When a surface Al atom (bonded to 3 N, and to O of the adsorbate; 0.1 Å below the adsorbate-free surface's top heavy atom) beside intact adsorbed EtOH on bare AlN(10-10) surface (surface coverage 1.08 nm⁻²) is calculated with r²SCAN+rVV10 (remark: at best metastable, as a reacted form is lower), the shortest bond length Al-N is 1.80 Å, the longest bond length Al-N is 1.87 Å and the bond length Al-O (to the adsorbate) is 1.90 Å.
We ran r²SCAN+rVV10 on an Al atom (bonded to 3 N, and to Ni of the surface) of intact adsorbed Al(NMe2)3 on bare NiAl(110) surface (surface coverage 1.08 nm⁻²) and found that its shortest bond length Al-N is 1.81 Å, its longest bond length Al-N is 1.99 Å, its bond length Al-Ni (to the surface) is 2.37 Å and its height above the adsorbate-free surface's top heavy atom is 2.1 Å.